Calculated properties

orthorhombic YSc$_{2}$Sn (space group Cmcm)
functional: DFT-r2SCAN
electrons per atom (filled shells, Sn 5p): 3.4
band centre from the Fermi level (filled shells, Sn 5p): -2.12 eV